Computed values

LAK on r2SCAN geometries gives an O atom (neighbours Ga at 1.83 Å (which has 3 O), Ga at 1.91 Å (4 O), In at 2.17 Å (5 O); 3.24 Å from the defect) at an O vacancy (charge +1; the missing O was bonded to 1 In and 1 Ga; nearest metals Ga at 1.9 Å, In at 1.9 Å, In at 3.2 Å, Zn at 3.5 Å and Zn at 3.9 Å) in low-density amorphous structure of InGaZnO4 at 4.75 grams per cubic centimetre (remark: a learned potential made the glass; this form is never the stable one in HSE06) a s-projected atomic spin population (PAW sphere) of 0.005 electrons and a p-orbital spin population in the atom's PAW sphere of 0.061 electrons.